Simulation summary

corundum (alumina), Os_Al center, charge +2, spin 3/2, about C3 symmetry, nucleus: Al with 6 O at 1.80 to 2.07 Å, 2.9 Å from the atom with the most spin, mean of 3 alike
functional: HSE06 hybrid DFT
remark: the isotropic part lacks core polarization
isotropic hyperfine parameter a for ²⁷Al: 5.80 MHz
²⁷Al dipolar hyperfine coupling b (A_∥ = a_iso + 2b): 0.94 MHz

the reaction Al(CH3CH(CH2)CH3)3* → Al(CH3CH(CH2)CH3)2* + CH3CH(CH2)CH3* on Al/Ni-terminated NiAl(110) precovered with 2.4 Me-amd per nm², 1.64 nm² cell, Me-amd: N,N'-dimethylacetamidinate
functional: harmonic transition-state theory on r²SCAN+rVV10//rev-vdW-DF2
remark: the same calculation in rev-vdW-DF2 missed its lab check on clean surfaces' barriers; the layer rearranges into a higher form than its reference, and a lower one may exist; any barrier to entering the layer is left out; may be too fast, as any rise to the separated fragments isn't counted
base-10 logarithm of the reaction probability per incident gas molecule at 300 °C, if not blocked by the layer: -5.8

bare (001)-oriented monoclinic HfO2 surface, ordered monolayer of the carboxylic acid C8H8O2 (R-COOH → RCOO* + H*, R = benzyl, H* on a surface anion)
functional: BEEF-vdW on rev-vdW-DF2 geometries
remark: this kind of calculation missed its lab check; at one density or more, includes a rearrangement of the surface
molecular surface concentration (2.53 or 3.79, whichever has the lower energy per molecule): 2.53 molecules/nm²

baddeleyite (zirconia), N_O center, 3-fold Zr-coordinated O site, mean distance 2.09 Å, total magnetic moment 1 μB for q = +2 and 0 μB for q = +1, metastable configuration for q = +1
functional: HSE06 hybrid DFT
remark: it has rearranged away from the named sites; one charge is never the lowest (negative U); such barriers missed their lab check, and real ones can be far lower
classical barrier to electron trapping by the defect in charge state +2, from configuration-coordinate curves: 1.77 eV
electron capture barrier from Marcus theory (initial charge state +2): 0.42 eV

otherwise uncovered (001) face of silicon in its 2×1 reconstruction, band of the Si-H stretch of SiH bonded to Ge and two Si (one mode per cell) at the reacting site after the step SiH2* → SiH* + H* (bridging neighbouring atoms of two dimers in one row (Ge and Ge)), cell area 2.4 nm²
functional: r²SCAN+rVV10
remark: the product may have lower forms
harmonic frequency ω: 2161 1/cm
band position with Morse anharmonic correction: 2080 1/cm
harmonic band position after H → D exchange: 1555 1/cm

Si(OH)F2-CH2SiH3 Si-C bond oxidation by aqueous H2SO5, cluster model of SiC or SiCO, extra explicit H2O: 3, etchant: 1 M and preassociated, oxidation: multistep
functional: ωB97M-V/C-PCM//B3LYP-D4
remark: this method missed its lab check; probably too high, as this functional overestimates saddles with a long O-O bond
ΔG‡(25 °C, largest rise from reactants or any earlier minimum): 131.8 kJ/mol
per-bond log10 TST rate (rate in s⁻¹) for 1 M preassociated etchant at T = 25 °C: -10.3

silicon dangling bond back-bonded to one oxygen and two germanium atoms near the interface of HfO2/SiO2 on Si0.75Ge0.25(001) biaxially strained to match silicon, 0.4 Å into the Si0.75Ge0.25 from interface 4, the lower (001) face of Si0.75Ge0.25 against SiO2, total charge 0, reaction: Si• + HF → Si-F + H
functional: HSE06 hybrid DFT
remark: one path at one site in one model; the released atom ends up bonded, not free; an end point may not be fully relaxed; not checked against measurements
energy of the final state with respect to the neutral dangling bond plus free HF: -1.76 eV

amorphous In-Ga oxide (In:Ga = 2:1), O atom (bonded to 2 In and 2 Ga; 2.91 Å from the defect) at an O vacancy holding one H (charge -1; as H on metal; the missing O was bonded to 1 In and 2 Ga; nearest metals Ga at 1.7 Å, Ga at 1.9 Å, In at 1.9 Å, In at 3.2 Å and In at 3.3 Å)
functional: r2SCAN meta-GGA
remark: such values missed their lab check; a learned potential made the glass; it may ionize in a larger cell; metals trap two of the electrons, and in HSE06 such forms are almost never as stable as charge +1
¹⁷O quadrupole coupling C_Q (eQV_zz/h): 1.86 MHz
EFG tensor asymmetry: 0.61

near-interface Zn_Al in an a-Al2O3/a-InGaZn4O7 stack, 0.9 Å into the amorphous Al2O3 from interface 2, at a site bonded to 5 O, Fermi level at the VBM of amorphous InGaZn4O7, against hcp Zn and fcc Al
functional: HISS
remark: one site in one model; not converged with the cell's size; a hybrid's energy for a metal is a doubtful reference; not checked against measurements
formation energy of the defect with charge q = +1: 4.60 eV
formation energy of the defect with charge q = -1: 7.21 eV

crystalline FeMn2(CO)14, crystalline molecular solid, C2/m symmetry, primitive-cell Z = 2
functional: r²SCAN+rVV10//rev-vdW-DF2
remark: the same calculation in rev-vdW-DF2 missed its lab check on differences between like compounds
E_sub (no ZPE or thermal corrections): 122.7 kJ/mol
sublimation enthalpy ΔH_sub at 298 K: 118.0 kJ/mol

monoclinic P21/c Hf0.5Zr0.5O2 with 12.5% cation-site Ga doping and 3.12% of O sites vacant for charge compensation, in-plane lattice fixed to the polar phase's (001) plane at 0% biaxial strain, most stable orientation of this phase, one Hf14Zr14Ga4O62 special quasirandom structure
functional: DFT (PBEsol)
remark: not checked against measurements
energy difference from the polar Pca2_1 film, E − E_film(Pca2_1): -40.4 meV per formula unit

gas-phase fragmentation of precursor ion [SnCl4(PH3)]⁻ (a loose complex) to product ion [SnCl4]⁻ by neutral loss of PH3
functional: ωB97M-V//ωB97X-D3(BJ)
remark: not checked against measurements
dissociation energy at 0 K: 0.14 eV

diamond-cubic Ge in Fd-3m, vacancy of Ge next to interstitial Li, net spin 1 μB at charge -2 and 0 μB at charge -3
functional: DD-r²SCAN
(2-/3-) charge transition level above the VBM: 0.47 eV
(2-/3-) charge transition level below the CBM: 0.24 eV

bare MgO(100), band of the C-H stretch of CH3 bonded to N (the 3rd highest in wavenumber of 3 such; 2 modes per cell) at the reacting site after the step SiMe3(NMe2) → SiMe3* + NMe2*, 1.4 nm² cell
functional: HSE06-D3(BJ)
remark: not checked against measurements; the product may have lower forms
infrared intensity I_⊥ (per cell, field perpendicular to the surface plane): 50 km/mol

SiO2(101) (α-cristobalite, 4.9 Si–CH3 nm⁻²), F atom (in CHF2; bonded to C; one of 2 alike) of reacted CF2 (turned into CHF2 (with H from the slab, on C)), adsorbed at an areal density of 0.61/nm²
functional: HSE06 ΔSCF on r²SCAN+rVV10 geometries
remark: not checked against measurements; other products may be lower
F 1s binding energy shift relative to F bonded to C in gas-phase CF2: -3.63 eV

PF3-precovered Rh(111) (3.0 PF3 per nm²) with adsorbed HCOOH, surface cell area 1.01 nm²
functional: RPBE//rev-vdW-DF2
remark: the same calculation in rev-vdW-DF2 missed its lab check on clean surfaces
chemisorption or physisorption energy (negative if bound): -0.02 eV

(110) surface of MgF2, ligand transfer F* + AlCl(CH3)2 → CH3* + AlFCl(CH3), which hands CH3 to a top Mg atom (originally bonded to 5 F), 1.58 nm² surface cell
functional: ωB97M-V//r²SCAN+rVV10
remark: not checked against measurements; the product has a lower form
reaction energy from the separated reactants to the separated products: 1.98 eV
reaction energy of the product desorption step: 2.67 eV

adsorbed CoCl2 reacting with adsorbed H to give adsorbed CoCl plus adsorbed HCl on the Si-terminated (111) surface of CoSi2 precovered with 10.8 H per nm², surface cell area 1.12 nm²
functional: RPBE//rev-vdW-DF2
remark: this method puts whole depositions too far uphill
energy change of the surface reaction, each species adsorbed on its own: 0.69 eV

regular Hf-O bond near the o-HfO2(100)/a-SiO2 interface, 0.6 Å into the orthorhombic HfO2 from interface 1, total charge 0, reaction: Hf-O + HF → Hf-F + H-O
functional: r²SCAN + transition-state theory with a kT/h prefactor
remark: one path at one site in one model; not checked against measurements
log₁₀ of the forward reaction rate (s⁻¹) including zero-point energy at 125 °C: 7.6
log₁₀ of the forward reaction rate (s⁻¹) including zero-point energy at 400 °C: 10.0
log10 k_r (s⁻¹, ZPE-corrected, T = 125 °C): 6.6
log10 k_r (s⁻¹, ZPE-corrected, T = 400 °C): 9.4

A-type lanthanum oxide, Y_La center, charge +1, spin 1/2, about C1 symmetry, nucleus: La with 7 O at 2.32 to 2.78 Å, 2.78 Å from the atom with the most spin
functional: DD-PBE0 on HSE06 geometries
Voronoi spin population of the atom: -0.003 electrons

amorphous In-Ga-Zn-O (In:Ga:Zn = 1:3:6), O atom (neighbours Zn at 1.86 Å (which has 4 O), Zn at 1.89 Å (4 O), Zn at 1.89 Å (4 O)), defect-free quenched configuration #7, spectral broadening 1 eV, measured ZnO peak used as the energy calibration standard
functional: r²SCAN with a full core hole
remark: not checked against measurements; a learned potential made the glass
oxygen K-edge photoabsorption cross section at peak 1 of 4: 0.78 Mb
O K-edge XANES peak height (absolute cross section, 2nd of 4 peaks): 0.99 Mb
O K-edge XANES peak cross-section (peak 3 of 4): 0.49 Mb
O K-edge absorption cross section at the 4th of 4 peaks: 0.45 Mb

IrF6 on Al/Ir-terminated IrAl(110) with 9.8 preadsorbed F atoms/nm², surface cell area 1.02 nm²
functional: r²SCAN+rVV10//rev-vdW-DF2
remark: the same calculation in rev-vdW-DF2 missed its lab check on clean surfaces; the surface itself rearranges; an adsorbed state may be short-lived; it may split as it lands; the layer has a lower arrangement that the search missed; the search may have missed a lower arrangement of the layer; may include a further rebuilding of the surface
chemisorption or physisorption energy (negative if bound): -5.48 eV

interstitially incorporated O close to where an amorphous HfO2 film meets a single layer of WSe2, 6.8 Å from interface 2 in a-HfO2, coordinated by 2 Hf and 1 O in the 0 charge state and by 3 Hf in the -2 charge state
functional: HSE06+D3(BJ)
remark: one site in one model; one charge is only metastable; its depth differs with its charge; this method missed its lab check; includes rebonding
mass-weighted displacement ΔQ between charge states 0 and -2: 17.5 amu^½ Å

amorphous In-Ga oxide (In:Ga = 3:1), Ga atom (bonded to 4 O; 3.65 Å from the defect) at an O vacancy holding one H (charge +1; as H on metal; the missing O was bonded to 2 In and 2 Ga; nearest metals Ga at 1.9 Å, In at 2.3 Å, Ga at 2.4 Å, In at 2.5 Å and Ga at 3.4 Å)
functional: HSE06 on r²SCAN geometries
remark: such values missed their lab check; a learned potential made the glass; the structure isn't a minimum in HSE06; includes a lasting rearrangement of the glass
⁷¹Ga quadrupole coupling C_Q (eQV_zz/h): 22.8 MHz

amorphous Ga-Zn oxide (Ga:Zn = 1:1), Ga atom (neighbours O at 1.82, 1.82, 1.86 and 1.91 Å; nearest metal Zn at 3.08 Å; 4.43 Å from the defect) at an O vacancy (charge +1; the missing O was bonded to 2 Ga and 1 Zn; nearest metals Ga at 1.6 Å, Ga at 2.0 Å, Zn at 2.4 Å, Zn at 3.1 Å and Zn at 3.2 Å)
functional: LAK on r²SCAN geometries
remark: not checked against measurements; a learned potential made the glass; the isotropic part lacks core polarization; this form is never the stable one in HSE06
A_iso(⁶⁹Ga): 38.5 MHz
smallest-magnitude principal value of the ⁶⁹Ga hyperfine tensor: 35.7 MHz
⁶⁹Ga hyperfine principal value (intermediate in magnitude): 36.1 MHz
⁶⁹Ga hyperfine coupling A_zz (largest-magnitude principal value): 43.5 MHz

Pca2₁ ZrO2 with 12.5% Ga on cation sites, compensated by vacancies on 3.12% of O sites, uniform cation-plane-crossing switching path through Pbcm (oxygen crosses), (111) film, ε_biax = +2%, one quasirandom Zr28Ga4O62 cell
functional: r²SCAN+rVV10
remark: not checked against measurements; the polar phase is strongly distorted; includes an atom's hop to another site
ferroelectric switching barrier: 138.2 meV per formula unit
energy of the polarization-reversed state with respect to the starting state, for a fixed dopant arrangement: 11.4 meV per formula unit
ferroelectric polarization P_s along c, half of the total reversal 2P_s: 82.8 μC/cm²
P_s along the film normal: 46.7 μC/cm²

O-adsorbed Ir(100) (θ = 10.2 O/nm², initially adsorbate-free surface), reaction O(g) → O(surface), 1.18 nm² surface cell
functional: RPBE//r²SCAN+rVV10
remark: r2SCAN+rVV10 missed its lab check; a rebuilt layer, which a real surface needn't reach
mean energy change of the reaction on going from zero to this coverage: -4.26 eV

zinc-blende ZnSe in F-43m, B on Se's site, charge -1, 2 unpaired electrons
functional: HSE06 (partly with r²SCAN force constants) + T-matrix
remark: not checked against measurements; the defect's scattering is probably a little low; a charged defect's resonance can depend on the cell's size; leaves out scattering by the defect's spin or reorientation; from a small supercell, whose images affect the defect strongly
lowest resonance frequency in phonon scattering from the phase shifts, including broad resonances: 2.9 THz

outward diffusion of Si at the Al-terminated γ-TiAl(110) surface, indices of the four-atom cell, 1.5 Si atoms/nm², from its most stable site 2.15 to 5 Å deep to that up to 2.15 Å deep
functional: BEEF-vdW on rescaled rev-vdW-DF2 geometries
remark: not checked against measurements; a whole plane shifted sideways, so it may depend on the slab's size; metastable, as a structure with a displaced host atom lies over 1 eV lower; the saddle leads to a state with a displaced host atom; not the effective barrier, as the route passes a lower minimum that would trap the atom
saddle-point energy relative to the initial site, ZPE not included: 0.09 eV

gaseous AlHMeCl, name: chlorohydrido(methyl)aluminium
functional: binary-encounter-Bethe (BEB) theory on G0W0 levels//ωB97X-D3(BJ)
remark: not checked against measurements
total ionisation cross section σ_ion for 12 eV electrons: 0.138 Å²
total ionisation cross section σ_ion for 15 eV electrons: 1.41 Å²
total ionisation cross section σ_ion for 20 eV electrons: 4.10 Å²
total ionisation cross section σ_ion for 30 eV electrons: 7.48 Å²
total ionisation cross section σ_ion for 50 eV electrons: 9.83 Å²
total ionisation cross section σ_ion for 70 eV electrons: 10.1 Å²

Si(SiH3)(OH)2-H + H2O2 + NH3 reaction in water oxidizing the Si-H bond (silicon cluster model), extra explicit H2O: 3, etchant: 1 M and preassociated, oxidation: multistep
functional: r²SCAN-D4/SMD//B3LYP-D4
remark: this method missed its lab check; the change with temperature is unreliable
per-bond log10 TST rate (rate in s⁻¹) for 1 M preassociated etchant at T = 80 °C: 5.0

regular N atom near the interface of nitrided SiO2 on the polar faces of 4H-SiC, 1.2 Å into the amorphous SiO2 from interface 1, the Si face, (0001), of 4H-SiC against nitrided SiO2, total charge +1, reaction: H in a bond of the channel → H on the interface's N
functional: HISS
remark: one path at one site in one model; not checked against measurements
E_a (forward): 0.53 eV
barrier height for the reverse reaction: 2.41 eV
reaction energy: -1.88 eV